Calculated properties

- Nb2Sn3 (space group Cmce): r²SCAN V/N 21 A^3/atom
- ordered Hg₀.₇₅Zn₀.₂₅Te (space group Pc, No. 7): DFT-LDA V/N 31 A^3/atom
- SrNi₂Si₂ (space group I4/mmm, No. 139): GGA-PBEsol V/N 16 A^3/atom
- PbSnS₃ (space group Pnma, No. 62): PET-OMat-S (machine-learned potential) V/N 25 A^3/atom
- NiAuSn₄ (space group P4/mmm, No. 123): HSE V/N 23 A^3/atom
- NaTl₂AlF₆ (space group Fm3̄m, No. 225): PET-MAD-S 1.6 (machine-learned potential) V/N 14 A^3/atom
- Hf₂TaSn₂Se₁₀ (space group C2/m, No. 12): r2SCAN+D3(BJ) V/N 26 A^3/atom
- LaYO₂ (space group R3̄m, No. 166): r²SCAN V/N 21 A^3/atom